DFT results

At the r2SCAN meta-GGA level, sodium lutetium sulfide (R-3m, rhombohedral) (+1.2% [1-100]/[11-20] shear strain) shows a hole mass (harmonic mean over directions) of 0.613 m_e, an energy relative to the unstrained cell of 0.455 meV/atom and a shear stress of 0.562 GPa.

At the optB88-vdW level, tetragonal bismuth oxide bromide (uniaxially strained by +0.75% along [100]) (remark: doubtful) shows a hole mass (harmonic mean over directions) of 1.219 m_e.

According to r2SCAN+rVV10, ZnMgNBr (R3m, rhombohedral) (pressure: 0.5 GPa) has a hole mass (harmonic mean over directions) of 0.670 m_e.

According to AM05, CaB2SnO6 (R-3) (at 4 GPa) (remark: doubtful) has a hole mass (harmonic mean over directions) of 2.646 m_e.

At the DFT (PBE) level, t-lanthanum niobate (under biaxial strain of +1.5% in the (001) plane) (remark: doubtful) shows a hole mass (harmonic mean over directions) of 2.442 m_e.

According to DFT (PBEsol), Ti2Si3C5 (R3m, rhombohedral) has a hole mass (harmonic mean over directions) of 1.462 m_e.

According to DFT (PBEsol), lithium carbonate (C2/m, monoclinic) (remark: doubtful) has a hole mass (harmonic mean over directions) of 2.472 m_e.

According to revPBE, a sheet of SnGeTe2 has a hole mass (harmonic mean over directions) of 0.086 m_e.